| Compound | Symmetry | Case | Theory | Remark | Result |
|---|---|---|---|---|---|
| ordered TiPtSn0.5Si0.5 | P-4m2, #115 | - | LAK | - | V/N 18.7 A^3/atom |
| WPt2Ni | I-4m2, #119 | - | EAM (force field) | doubtful: it relaxed to a cell whose proportions differ from the given one's by over 8% | lowest Γ-point phonon frequency excluding acoustic modes (imaginary reported as negative) 79.91 cm-1 |
| ordered ZnTe0.25S0.75 | Pm, #6 | - | OFR2 | - | CBM effective mass 0.19 m_0 |
| AgZrZn2 | P4/mmm, #123 | - | PBEsol | - | lowest Γ-point phonon frequency excluding acoustic modes (imaginary reported as negative) 115.9 cm-1 |
| ordered ZnS0.5Se0.5 | P3m1, #156 | [0001] axis strained uniaxially by +0.75% | MACE-MPA-0 (machine-learned potential) | - | V/N 22.1 A^3/atom |
| Sr2AlTaO6 | C2/m | - | HSE06 | - | V/N 11.8 A^3/atom |
| AuHg2GaTe4 | I-42m, #121 | - | WC | - | V/N 32.6 A^3/atom |
| ordered Rb0.5K0.5TlBr2 | P2/m, #10 | - | r2SCAN | - | highest zone-center phonon frequency of the computed cell 112.2 cm-1 |
| Hf2Mn | I4/mmm | - | HSE06 | - | V/N 18.2 A^3/atom |
| Zr2Hf2CoIrSi4 | C222, #21 | cell parameters taken from Zr2Ta2CoIrSi4 | BEEF-vdW | - | DOS within ~0.2 eV of EF 0.618 states/eV per atom; spin polarization near EF -7.09 %; highest spin magnetic moment among all atomic sites 0.877 μ_B |
| CaLaIr2 | Fm-3m, #225 | - | mBEEF | - | DOS within ~0.2 eV of EF 0.531 states/eV per atom; mean carrier speed at the Fermi energy 6.822 10⁵ m/s |
| Nb2TiSiC4 | P3m1, #156 | - | SevenNet-l3i5 (machine-learned potential) | - | lowest Γ-point phonon frequency excluding acoustic modes (imaginary reported as negative) 82.13 cm-1 |
| ordered Mg0.5Zn0.5Hf2 | P4/mmm, #123 | - | LDA | - | DOS within ~0.4 eV of EF 0.784 states/eV per atom |
| ZnPt2Si2 | C2/m | - | PET-OMAD-S (machine-learned potential) | - | V/N 15.9 A^3/atom |
| SnPb3S2Se2 | Cm, #8 | - | r2SCAN | doubtful | CBM effective mass 0.24 m_0 |
| La2Rh6BC | Fm-3m, #225 | - | PBEsol | - | lowest Γ-point phonon frequency excluding acoustic modes (imaginary reported as negative) 77.78 cm-1 |